Simulation summary

| compound | symmetry | theory | refractive index at 589 nm for light polarized along a | index of refraction along b at a wavelength of 589 nm | refractive index nc at 589 nm |
|---|---|---|---|---|---|
| FrGeH₃ | Pmn2₁, #31 | r2SCAN+rVV10 shifted to the HSE06 gap | 2.15 | 2.14 | 2.16 |